Simulation summary

1. TaWS4 in Cm, sheet, 2 layers: vdW-DF-cx electron work function 6.0 eV
2. orthorhombic PtSi in Pnma, (100) facet, t_film = 11.2 Å: GGA-PBE electron work function 5.0 eV [measured: PtSi (Pnma): work function = 4.97 eV]